Computed values

Calculations on an ordered monolayer of C6H6O (R-OH → RO* + ½ H2, R = phenyl) on bare RuAl(110) surface (areal density 3.99 nm⁻², 2-molecule supercell) with optB88-vdW on rev-vdW-DF2 geometries (remark: not checked against measurements; r2SCAN+rVV10's magnetism here may be an artefact) yield a reaction energy per molecule relative to the uncoated surface and gas-phase molecules (negative = favorable) of -1.43 eV.
Calculations on one NH3 molecule in organosilicate glass (SiCOH) with CH2 as a quarter of its bridges (modelled as Si32C16O48H32) (at one cell's bottleneck, in a ring of 10 Si, 3 C and 7 O atoms, centred 2.07 Å from the nearest atom of the undisturbed glass, closest contact H to O 1.94 Å) with transition-state theory on r2SCAN+rVV10 (remark: not checked against measurements; the glass is a bond-switching model; uncertain by an order of magnitude or more; a real film may be far more permeable) yield a log₁₀[P/(mol m⁻¹ s⁻¹ Pa⁻¹)] (that cell, dilute gas, 200 °C) of -18.7 and a log₁₀[P/(mol m⁻¹ s⁻¹ Pa⁻¹)] (that cell, dilute gas, 400 °C) of -17.4.
Calculations on wurtzite-structure AlN containing 16.7 at.% zinc and 16.7 at.% silicon relative to total cations (film orientation (0001), biaxial strain -2%, one Al32Zn8Si8N48 SQS, switching path: uniform, via layered hexagonal) with DFT (LDA) (remark: the same calculation in r2SCAN+rVV10 missed its lab check; real films switch at far lower fields) yield an intrinsic coercive field from the maximum slope of the switching path, forward of 51.9 MV/cm and an intrinsic switching field from the maximum slope of the energy path, backward of 53.6 MV/cm.
Calculations on a single La impurity atom in densified SiO2 glass (charge +3, Fermi level at the gap centre, ⟨lowest-energy site⟩ averaged over the simulation cells) with r2SCAN+rVV10 on r2SCAN geometries (remark: not checked against measurements; the glass is a bond-switching model) yield an E_sol (ref. bulk La) of -1.09 eV and an incorporation energy relative to an isolated La atom of -5.30 eV.
Calculations on a nearest-neighbor N_O–Zn_Sn pair in tetragonal rutile SnO2 (q = +2, point group C1) with DFT-r2SCAN yield an average distance between the defect N atom and 2 neighboring O atoms of 1.372 Å and a net spin magnetic moment of 1 μB.
With HSE06 ΔSCF on r2SCAN+rVV10 geometries, we obtain for a surface In atom (bonded to 3 P, and to O of the adsorbate; 0.5 Å below the adsorbate-free surface's top heavy atom) beside intact adsorbed RuO4 on bare InP(110) (coverage 0.68 per nm²) (remark: its lab check passed, but had no case like this; partly dissociated, with a bond stretched by over 18%; at best metastable, as a reacted form is lower) an In 3d5/2 BE shift from the substrate signal of 0.29 eV.
With r2SCAN on HSE06 geometries, we obtain for a nearest-neighbor Sc_Hf–Sr_Hf pair in ordered Hf0.5Zr0.5O2 in #7 (polar orthorhombic phase, Hf and Zr in alternate (001) planes, charge 0, spin 1/2, about C1 symmetry, nucleus: Sc with 7 O at 2.02 to 2.27 Å, part of the defect, 3.75 Å from the atom with the most spin) (remark: not checked against measurements; a lower, rearranged state exists) a ⁴⁵Sc quadrupolar coupling constant C_Q of 20.8 MHz.
Calculations on the reaction SiH(CH3)3* → SiH(CH3)2* + CH3* on Mo(110) precovered with 2.9 (CH3)3CN per nm² (1.75 nm² cell) with RPBE//rev-vdW-DF2 (remark: only an estimate, as no saddle converged; the clean surface's cell may differ in width) yield a transition-state energy relative to that on the clean surface, both referenced to the gas phase of 1.16 eV.
With DFT-r2SCAN, we obtain for a nearest-neighbor Ga_Si–In_Si pair in diamond cubic Si (total magnetization (μB): 1 for q = -1, 0 for q = -2) (remark: the pair isn't bound at some charges; one charge would lose its carrier to a band) a generalized coordinate change ΔQ, charge states -1/-2 of 1.50 amu^½ Å and a largest atom displacement on changing charge state, -1/-2 of 0.08 Å.
Calculations on a surface Si atom (bonded to O and 2 C, and to O of the adsorbate; 1.2 Å below the adsorbate-free surface's top heavy atom) beside reacted COS (turned into C2H3OS (with CH3 from the slab, on Si)) on α-cristobalite SiO2 (101) with a trimethylsiloxy grafting density of 2.4 nm⁻² and a surface OH density of 2.4 nm⁻² (at a coverage of 0.61/nm²) with HSE06 ΔSCF on r2SCAN+rVV10 geometries (remark: its lab check passed, but had no case like this; one of several forms of this termination; other products may be lower) yield an E_B(Si 2p3/2) (adsorbate-free surface E_vac = 0, calibrated to one experimental line) of 106.81 eV and a Si 2p3/2 BE shift from the substrate signal of -1.05 eV.
Calculations on Ir(cod)Cp adsorbed on Ir(111) precovered with 1.2 (Cp) per nm² (1.61 nm² cell, cod: 1,5-cyclooctadiene) with r2SCAN+rVV10//rev-vdW-DF2 (remark: the same calculation in rev-vdW-DF2 missed its lab check on clean surfaces; it binds differently on the clean surface) yield a ΔE_ads relative to the clean surface (positive = weaker adsorption) of 0.23 eV.
With RPBE ΔSCF on r2SCAN+rVV10 geometries, we obtain for an N atom (bonded to C and Mo, and to Cu of the surface) of intact adsorbed Mo(NtBu)2(NMe2)2 on bare Cu(111) (coverage 0.67 per nm²) (remark: not checked against measurements) a core-level N 1s binding-energy shift (relative to N bonded to C and Mo in gaseous Mo(NtBu)2(NMe2)2, after adding the adsorbate-free surface's work function) of 0.20 eV.
With r2SCAN with semicore states, we obtain for the 14 Zn atoms in amorphous In-Ga-Zn-O (In:Ga:Zn = 3:1:1) (no defects, quench #7) (remark: such values missed their lab check; a learned potential made the glass) a mean absolute ⁶⁷Zn quadrupolar coupling constant C_Q over all sites of 23.4 MHz, an average absolute ⁶⁷Zn NQCC (C_Q) across the 11 sites bonded to 4 O atoms of 23.4 MHz and an average absolute ⁶⁷Zn NQCC (C_Q) across the 3 sites bonded to 5 O atoms of 23.4 MHz.
Calculations on the aqueous cleavage of the Si-N bond of SiF3-NHSi(OH)3 (a cluster model of silicon nitride) by H3PO4 (3 further explicit waters, etchant at 1 mol/L, associative path) with ωB97M-V/SMD//B3LYP-D4 (remark: this method missed its lab check) yield an E_el(reactant complex) − E_el(separated reactants) of -50.4 kJ mol⁻¹, an electronic energy of adduct IM1 with respect to the separated reactants of -71.9 kJ mol⁻¹, a TS2 electronic energy (H transfer, vs. free reactants) of -39.6 kJ mol⁻¹, a ΔE_elec of INT2 (adduct) vs. separated reactants of -95.5 kJ mol⁻¹, an electronic energy of TS3 (Si–O bond formation) relative to separated reactants of -73.8 kJ mol⁻¹ and a relative electronic energy of intermediate 3 (adduct, separated reactants as zero) of -122.4 kJ mol⁻¹.
Calculations on a Zn atom (bonded to 4 O; 3.16 Å from the defect) at an O vacancy holding one H (charge +1; as H on metal; the missing O was bonded to 1 Ga and 3 Zn; nearest metals Zn at 1.8 Å, Zn at 1.8 Å, Zn at 2.2 Å, Ga at 2.7 Å and Zn at 3.3 Å) in amorphous In-Ga-Zn-O (In:Ga:Zn = 1:1:2) with DFT-r2SCAN (remark: such values missed their lab check; a learned potential made the glass) yield an electric quadrupole interaction constant C_Q(⁶⁷Zn) of 21.3 MHz and a quadrupolar asymmetry parameter η_Q of 0.57.
With r2SCAN-D4//ωB97X-D3(BJ), we obtain for the gas-phase protolysis Sc(Me-amd)Cp2 + N2H4 → Sc(NH2NH)Cp2 + HMe-amd (HMe-amd: N,N'-dimethylacetamidine, Me-amd: N,N'-dimethylacetamidinate) (remark: the same calculation in ωB97M-V missed its lab check on activation energies; the saddle lies below the separated products) an enthalpy barrier at 298 K with respect to the free reactants on the singlet potential energy surface of -26.7 kJ mol⁻¹.
Calculations on diffusion of Cl along the Cu(111)–β-Si3N4(0001) coincidence boundary (commensurate 9:1 interface supercell, rotated 0°, Si3N4 strained -0.3%/-0.3%) with DFT-PBEsol (remark: the same calculation in r2SCAN missed its lab check; an idealized interface) yield a segregation energy from the Cu lattice interior, most stable bulk site as reference (negative = stable segregation) of -1.40 eV.
Calculations on polar Pca2₁ Hf0.75Zr0.25O2 containing Al on 6.25% of cation sites together with compensating O-site vacancies on 1.56% of O sites (fully relaxed Hf23Zr7Al2O63 supercell, one special quasi-random structure) with DFT-PBEsol (remark: not checked against measurements) yield a mean electronic dielectric constant of 5.11.
Calculations on an O atom (bonded to 2 Ga and 2 Zn; to 2 Ga and 1 Zn without the defect; 3.79 Å from the defect) at an O vacancy (charge +2; the missing O was bonded to 2 Ga and 1 Zn; nearest metals Zn at 2.8 Å, Ga at 2.9 Å, Ga at 3.0 Å, Zn at 3.0 Å and Ga at 3.3 Å) in amorphous GaZnO_x (Ga/Zn = 1/2) with HSE06 on r2SCAN geometries (remark: such values missed their lab check; a learned potential made the glass; includes a lasting rearrangement of the glass) yield a ¹⁷O NMR quadrupolar coupling parameter C_Q of 3.39 MHz.
With RPBE on r2SCAN geometries, we obtain for Ni migration by the vacancy mechanism in MoC in P-6m2 (on C's site, paired with a vacancy of C) (remark: the same calculation in r2SCAN missed its lab check) an activation energy of diffusion at a fixed vacancy concentration of 1.46 eV.
Calculations on Mg:ZrO2 in the antipolar Pbca phase, 6.25 cation% Mg, with compensating V_O on 3.12% of O sites (epitaxially strained to the (001) plane of the polar phase at 0% biaxial strain, in its own lowest-energy orientation, single Zr30Mg2O62 SQS) with DFT-r2SCAN (remark: not checked against measurements; the polar phase is strongly distorted) yield an energy relative to the polar orthorhombic Pca2_1 film of -3.9 meV per formula unit.
Calculations on a Re_C center in cubic diamond (C) (charge +1, spin 1, about Td symmetry, nucleus: C with 4 C at 1.52 to 1.54 Å, 5.06 Å from the atom with the most spin, mean of 12 alike) with PBEsol on HSE06 geometries yield an isotropic HFCC for ¹³C of 1.04 MHz, a ¹³C anisotropic hyperfine parameter b (A∥ = a + 2b) of 0.20 MHz and a N↑ − N↓ in the atom's Voronoi cell of 0.002 electrons.
Calculations on In on Hf's site near the interface of amorphous HfO2 on amorphous In2O3 (1.3 Å into the amorphous HfO2 from interface 1, at a site bonded to 6 O) with DFT-HSE06 (remark: one site in one model; involves a charge at which the stack's own anions bond to each other; not converged with the cell's size; this method missed its lab check; includes rebonding) yield an offset ΔQ of the potential energy minima in the configuration coordinate diagram, +1/-1 of 22.5 amu^½ Å.
With DFT-HSE06, we obtain for F on O's site next to Mg on Ti's site in tetragonal SrTiO3 in I4/mcm (charge 0, spin 1/2, on the O site with 4 Sr and 2 Ti at a mean 2.49 Å, about C1 symmetry, nucleus: Ti with 6 O at 1.85 to 2.09 Å, 2.02 Å from the atom with the most spin) (remark: this charge is never the stable one; some of the distortion may be the host's own) an integrated p spin density inside the atomic PAW sphere of -0.004 electrons and a d-orbital spin population in the atom's PAW sphere of -0.031 electrons.
Calculations on an O atom (neighbours Zn at 1.89 Å (which has 3 O), Zn at 1.95 Å (4 O), Zn at 1.99 Å (4 O), Zn at 2.19 Å (4 O); 2.89 Å from the defect) at an O vacancy with one H 2.2 Å away (charge 0; as H on metal; the missing O was bonded to 4 Zn; the metals nearest to the vacant site are Zn at 1.5 Å, Zn at 2.3 Å, Zn at 2.9 Å, Zn at 3.1 Å and Zn at 3.2 Å) in amorphous In-Ga-Zn oxide (In:Ga:Zn = 1:1:4) with DFT-r2SCAN (remark: not checked against measurements; a learned potential made the glass; it may ionize in a larger cell; this form is never the stable one in HSE06) yield an isotropic component of the ¹⁷O hyperfine tensor of -46.3 MHz, a ¹⁷O hyperfine principal value (smallest in magnitude) of -38.0 MHz, an oxygen-17 principal hyperfine parameter A of intermediate magnitude of -38.7 MHz and a largest-magnitude principal value of the ¹⁷O hyperfine tensor of -62.1 MHz.
Calculations on the aqueous conversion of [Zr(C6H5O7)(H2O)5]⁺ (square antiprismatic, singlet, ligand bound by 1 alcohol O and 2 carboxyl O, protonated at carboxyl O) to [Zr(C6H5O7)(H2O)4]⁺ (capped trigonal prismatic, singlet, ligand bound by 1 alcohol O and 2 carboxyl O, protonated at carboxyl O) (balanced by liquid water; ligand, in any protonation state: citrate) with PBE0-D3(BJ)/SMD//B3LYP-D4 with no outer waters (remark: not checked against measurements) yield a standard free energy change ΔG° at 25 °C of -0.5 kJ mol⁻¹.
With optB86b-vdW on r2SCAN geometries, we obtain for an Os_i center in ZrC in #225 (remark: not checked against measurements) a dissolution energy of Os, referenced to bulk Os of 8.39 eV.
With binary-encounter-Bethe (BEB) theory on G0W0 levels//ωB97X-D3(BJ), we obtain for gaseous Si(nBu)Cl2 (name: butyldichlorosilicon) (remark: not checked against measurements) an E(σ_max) for electron-impact ionization of 69 eV.
Calculations on the gas-phase ion-pair formation e⁻ + GaCl2(NEtMe) → GaCl2⁻ + NEtMe⁺ (rearranged) + e⁻ with CCSD(T)//ωB97X-D3(BJ) (remark: not checked against measurements) yield a thermochemical threshold E_th(0 K) of 5.44 eV.
With PBEsol on r2SCAN geometries, we obtain for lanthanum diffusing by the vacancy mechanism in OsAl in #221 (at an Al lattice site with a paired Al vacancy, rich limits bounded by the pure elements or by spontaneously forming vacancies, no competing compounds included) (remark: the same calculation in r2SCAN missed its lab check; an upper bound; diffusion in real samples may be far faster) a diffusion activation energy at the equilibrium vacancy concentration under Os-rich conditions of 5.80 eV and a diffusion activation energy at the equilibrium vacancy concentration under Al-rich conditions of 6.50 eV.
Calculations on an O atom (bonded to 3 Hf at 2.01 to 2.21 Å; 2.9 Å from the defect's centre; 2.9 Å into the amorphous HfO2 from the SiO2/HfO2 interface nearest the channel's upper face) at an O vacancy (charge 0; 3.5 Å into the amorphous HfO2 from the SiO2/HfO2 interface nearest the channel's upper face) in a stack of HfO2 on SiO2/Si(110) with r2SCAN ΔSCF on HSE06 geometries (remark: atoms' shifts narrowly missed their lab check; one small model of the interface; includes this model's interface dipole; not converged with the cell's size) yield a ΔE_B(O 1s) relative to the average inside the defect-free amorphous SiO2 on the upper channel surface of -1.90 eV.
Calculations on fluorine interstitial (F_i) in amorphous Ga-Zn oxide with Ga:Zn = 2:1 (mean over 6 sites with 1 Ga + 1 Zn around the defect's anion, Fermi level at the conduction band minimum, against ½F2) with DFT-HSE06 (remark: a learned potential made the glass; not checked against measurements) yield an energy required to form the defect in charge state -1 of -3.63 eV.